rVV10 predicts that the (0 0 1) surface plane of rocksalt PbPo (13.1 Å thick film) has a calculated band gap of 0.76 eV. hybrid DFT (HSE06) predicts that the (0 0 1) surface plane of GeMn₄S₈ [#216] (9.3 Å thick film) has a calculated band gap of 0.00 eV.